monoclinic LiPSeS2 in C2/m by r²SCAN → mean Bader basin volume (Li) 4.1 Å³, mean Bader basin volume (P) 11.9 Å³, mean Bader basin volume (Se) 30.2 Å³, mean Bader basin volume (S) 31.9 Å³
rhombohedral Tl2FeRhO6 in R3 by r²SCAN+U → states at the Fermi level per eV per atom of its element (Tl 6s) 0.001, states at the Fermi level per eV per atom of its element (Tl 6p) 0.001, states at the Fermi level per eV per atom of its element (Fe 3d) 0.006, states at the Fermi level per eV per atom of its element (Rh 4d) 0.14, states at the Fermi level per eV per atom of its element (O 2p) 0.017
BaSrAuI in R3m by r²SCAN+rVV10 → hole mass (in the ab plane) 0.15 m_e, hole mass (along c) 2.3 m_e
VCr2Ru in F-43m by r²SCAN → site moments (V) 1.21 μB, site moments (Ru) -0.36 μB
Cu2FeGeTe4 in I-42m by r²SCAN+rVV10 → sizes of spin moments (with spin-orbit coupling, Fe) 3.23 μB
tetragonal Y5Rh4Ge10 in P4/mbm by r²SCAN → field gradient Vzz (Rh) -4.03 ×10²¹ V/m², field gradient's asymmetry (Rh) 0.65
monoclinic CoFe2Br8 in C2/m by r²SCAN+U+rVV10 → nearest neighbours (Fe–Br) 2.29 Å, nearest neighbours (Co–Br) 2.59 Å
hexagonal CaCuAg in P-6m2 by r²SCAN → interband ε2 (0.5 eV) 26, interband ε2 (0.75 eV) 5.8, interband ε2 (1 eV) 3.6, interband ε2 (1.25 eV) 23, interband ε2 (1.5 eV) 16, interband ε2 (2 eV) 8.8
cubic LaPdPt4 in F-43m by r²SCAN → interband ε2 (3 eV) 11, interband ε2 (5 eV) 11
triclinic NaMnBr5 in P-1 by HSE → sizes of the largest moments within atomic spheres (Mn) 3.91 μB, sizes of the largest moments within atomic spheres (Br) 0.33 μB
hexagonal ZrTi5Ga3 in P6_3/mcm by r²SCAN → net magnetic moment 0.00 μB/atom
orthorhombic BaGd2ZnO5 in Pnma by r²SCAN → field gradient Vzz (Ba) 11.5 ×10²¹ V/m², field gradient's asymmetry (Ba) 0.09, quadrupole coupling size (Ba) 65.7 MHz, highest NQR line (Ba) 32.9 MHz, field gradient Vzz (Zn) 4.06 ×10²¹ V/m², field gradient's asymmetry (Zn) 0.13